DFT results

When the Mn_Al–F_Al pair (with F off-center) in Al (#225) (supercell of 108 sites, pair distance 4.26 Å, ideal sites 2.82 Å apart, no shared host neighbours, F with 3 neighbouring Al) is calculated with r²SCAN, the shortest F-Al interatomic distance is 1.94 Å and the off-center displacement of F is 1.57 Å.